Calculated properties

Within HSE06 ΔSCF on r2SCAN+rVV10 geometries, a surface Al atom (bonded to 3 O, and to N of the adsorbate; 0.3 Å above the adsorbate-free surface's top heavy atom) beside intact adsorbed HNMe2 on clean (0001) face of Al2O3 in the alpha phase (areal coverage of 0.73 per square nanometer) is found to have an Al 2p3/2 CLS relative to the substrate component of -0.45 eV. A surface Al atom (bonded to 6 Ni and 4 Al, and to O of the adsorbate; 0.1 Å above the adsorbate-free surface's top heavy atom; one of 2 alike) beside intact adsorbed Cr(CO)6 on clean NiAl(110) surface (areal coverage of 1.08 per square nanometer) was studied in r2SCAN ΔSCF on r2SCAN+rVV10 geometries (remark: its lab check passed, but had no case like this; at best metastable, as a reacted form is lower), where its Al 2p3/2 CLS relative to the substrate component equals 0.60 eV, its initial-state component of the Al 2p3/2 binding energy shift with respect to the substrate line equals 0.65 eV and its final-state term of ΔEB(Al 2p3/2) relative to the substrate peak equals -0.05 eV. A surface Al atom (bonded to H and 3 N; 0.1 Å above the adsorbate-free surface's top heavy atom) beside reacted H2 (split into H (on N) and H (on Al)) on clean AlN(10-10) surface (areal coverage of 1.08 per square nanometer) was studied in r2SCAN ΔSCF on r2SCAN+rVV10 geometries (remark: its lab check passed, but had no case like this; other products may be lower), where its Al 2p3/2 CLS relative to the substrate component equals -0.30 eV, its initial-state component of the Al 2p3/2 binding energy shift with respect to the substrate line equals -0.47 eV and its final-state term of ΔEB(Al 2p3/2) relative to the substrate peak equals 0.17 eV. A surface Al atom (bonded to 6 Ru and 4 Al, and to Cl of the adsorbate; level with the adsorbate-free surface's top heavy atom) beside reacted SiH3Cl (split into SiH (on Ru), 2 × H (on Ru) and Cl (on Al and Ru)) on clean RuAl(110) surface (areal coverage of 1.00 per square nanometer) was studied in PBEsol ΔSCF on r2SCAN+rVV10 geometries (remark: its lab check passed, but had no case like this; other products may be lower), where its Al 2p3/2 CLS relative to the substrate component equals 0.97 eV. Within PBEsol ΔSCF on r2SCAN+rVV10 geometries, an Al atom (in AlCl2; bonded to 2 Cl, and to 2 O of the surface) of reacted AlCl3 (split into AlCl2 (on O) and Cl (on Si)) on dried amorphous SiO2, with strained, exposed Si and 1.4 free OH per nm² (coverage 0.69 per nm²) (remark: not checked against measurements; one small patch, and a learned potential made the glass; the surface is metastable, as it has a lower form; other products may be lower) is found to have an Al 2p3/2 core-level shift with respect to Al bound to 3 Cl atoms in gaseous AlCl3 of -1.83 eV.